Simulation summary

| Compound | Space group | Case | Theory | Interatomic distance of the most elongated In-P neighbor pair at 22% applied biaxial strain [Å] | Interatomic distance of the most elongated In-P neighbor pair at 24% applied biaxial strain [Å] | Interatomic distance of the most elongated In-P neighbor pair at 26% applied biaxial strain [Å] |
|---|---|---|---|---|---|---|
| indium phosphide InP | #216 | (111) biaxial tension, equal in-plane strains, zero out-of-plane normal stress | DFT (r2SCAN) | 2.998 | 3.042 | 3.088 |